{"formula": "Mg7Tl", "sg": "P-6m2", "xc": "SCAN", "formation energy [eV/atom]": -0.06}
{"formula": "Nb2SiC", "sg": "No. 194", "xc": "RPA@r²SCAN", "formation energy [eV/atom]": -0.61}
{"formula": "NaTaF3", "sg": "No. 74", "xc": "LDA", "remark": "doubtful: it includes the strain energy of another functional's geometry", "formation energy [eV/atom]": -2.21}
{"formula": "PtGeO", "sg": "No. 29", "xc": "MACE-MPA-0 (machine-learned potential)", "formation energy [eV/atom]": -0.78}
{"formula": "InGeP", "sg": "No. 160", "xc": "OFR2", "formation energy [eV/atom]": 0.06}
{"formula": "VTaCoSi2", "sg": "No. 119", "xc": "PBEsol", "formation energy [eV/atom]": 0.01}
{"formula": "VMoWReSe8", "sg": "No. 25", "xc": "PET-OMat-S (machine-learned potential)", "remark": "doubtful: it includes the strain energy of another functional's geometry", "formation energy [eV/atom]": -0.52}
{"formula": "UPtP2", "sg": "No. 129", "xc": "PBEsol", "formation energy [eV/atom]": -0.77}
{"formula": "Sc4Al3Ge", "sg": "No. 25", "xc": "r2SCAN", "formation energy [eV/atom]": -0.55}
{"formula": "NaGaBi", "sg": "No. 12", "xc": "PET-OMat-S (machine-learned potential)", "formation energy [eV/atom]": -0.16}
{"formula": "Ba4SiBr4", "sg": "No. 12", "xc": "PBEsol", "formation energy [eV/atom]": -1.72}
{"formula": "K2LiTiCl6", "sg": "P-3m1", "xc": "SevenNet-0 (machine-learned potential)", "formation energy [eV/atom]": -1.88}
{"formula": "CaPb2Te3", "sg": "No. 12", "xc": "SG4", "remark": "doubtful: it includes the strain energy of another functional's geometry", "formation energy [eV/atom]": -0.74}
{"formula": "Hf4Fe3Ir", "sg": "No. 123", "xc": "HSE06", "remark": "doubtful", "formation energy [eV/atom]": -0.30}
{"formula": "Pb2H2Cl4", "sg": "No. 14", "xc": "r2SCAN", "remark": "doubtful: it includes the strain energy of another functional's geometry", "formation energy [eV/atom]": -0.66}
{"formula": "HfNiGa2", "sg": "No. 63", "xc": "PBEsol", "formation energy [eV/atom]": -0.59}
{"formula": "Ru3Ni2Cu", "sg": "No. 156", "xc": "SCAN", "remark": "doubtful: it includes the strain energy of another functional's geometry", "formation energy [eV/atom]": 0.17}
{"formula": "RhCo3Ni2Al6", "sg": "No. 139", "xc": "HSE06", "remark": "doubtful", "formation energy [eV/atom]": -0.77}
{"formula": "LaErCu2Si2", "sg": "No. 164", "xc": "SevenNet-0 (machine-learned potential)", "formation energy [eV/atom]": -0.67}
{"formula": "Nb3GaC2", "sg": "No. 194", "xc": "PBEsol", "formation energy [eV/atom]": -0.65}
{"formula": "Sn2Zn2SeTe3", "sg": "No. 8", "xc": "PBEsol", "formation energy [eV/atom]": -0.26}
{"formula": "cinnabar (HgS)", "sg": "P3221", "xc": "rev-vdW-DF2", "formation energy [eV/atom]": -0.23, "lab value": "formation enthalpy = -13.9 kcal/mol (cinnabar (red))"}
{"formula": "VS2 (vanadium(IV) sulfide)", "sg": "No. 42", "xc": "rev-vdW-DF2", "formation energy [eV/atom]": -1.04}
{"formula": "Ir3CuAl4", "sg": "No. 10", "xc": "PET-MAD-S 1.6 (machine-learned potential)", "formation energy [eV/atom]": -0.76}
{"formula": "Cu2Ni3Sn2", "sg": "C2/m", "xc": "OFR2", "remark": "doubtful: it includes the strain energy of another functional's geometry", "formation energy [eV/atom]": 0.09}
{"formula": "CS2", "sg": "P63/mmc", "xc": "HSE06", "remark": "doubtful: it includes the strain energy of another functional's geometry", "formation energy [eV/atom]": 2.01}
{"formula": "Ba2CdPBi", "sg": "No. 36", "xc": "MACE-MPA-0+D3(BJ) (machine-learned potential)", "formation energy [eV/atom]": -0.78}
{"formula": "VBr3 (vanadium tribromide)", "sg": "No. 12", "xc": "rVV10", "formation energy [eV/atom]": -1.18, "lab value": "VBr3 (BiI3 type, R-3): formation enthalpy = -447 kJ/mol"}
{"formula": "Co5Al4Ge", "sg": "No. 123", "xc": "LDA", "remark": "doubtful", "formation energy [eV/atom]": -0.57}
{"formula": "Co8BC3", "sg": "No. 12", "case": "ferromagnetic order", "xc": "optB86b-vdW", "remark": "doubtful: it includes the strain energy of another functional's geometry", "formation energy [eV/atom]": 0.02}
{"formula": "Sc3GaO", "sg": "No. 221", "xc": "MACE-MPA-0 (machine-learned potential)", "formation energy [eV/atom]": -1.58}
{"formula": "InAl5As3Bi3", "sg": "P3m1", "xc": "LDA", "formation energy [eV/atom]": -0.11}